Simulation summary

We ran PBEsol on GaAl2AsSb2 (Imm2) (remark: without LO-TO splitting) and found that its highest Γ-point phonon frequency is 347 1/cm.
When monoclinic Sc2InGa3N6 (Pm, no. 6) (+2% biaxial strain in the (001) plane, other dimensions held) is calculated with PET-OMAD-S (machine-learned potential), the strain energy E_s is 12.44 meV per atom and the mean in-plane stress σ_∥ (positive = tensile) is 9.010 GPa.
We ran PBE on monoclinic WMo3S5Se3 (Cm, no. 8) (+2.4% biaxial strain in the (100) plane) and found that its direction-averaged hole mass m_h (harmonic mean) is 0.660 m_0.
When rhombohedral Li2TaNbO6 (R3, no. 146) (+1.5% uniaxial strain along [1-100]) is calculated with HSE06@PBE, the calculated direct band gap is 5.437 eV.
When orthorhombic Ca6As2Cl3Br3 (Pmmm, no. 47) (-3% biaxial strain in the (001) plane) is calculated with PBEsol, the unit-cell parameter a is 5.551 Å, the lattice parameter b is 5.661 Å, the lattice parameter c is 11.66 Å, the density is 3.338 g/cm3, the nearest-neighbor distance averaged over all atoms is 2.783 Å and the distance from bromine to the closest atom in its first coordination shell is 2.776 Å.
We ran HSE06@PBE on rhombohedral CdPbS2 (R3m, no. 160) and found that its calculated bandgap energy is 1.99 eV.
We ran HSE06@PBE on orthorhombic MgZnSiO4 (Imma, no. 74) (+2.4% uniaxial strain along [010]) and found that its calculated bandgap energy is 5.02 eV.
We ran LAK on orthorhombic ScGaB2N4 (Amm2, no. 38) (-0.5% uniaxial strain along [010]) and found that its calculated direct band gap is 2.701 eV.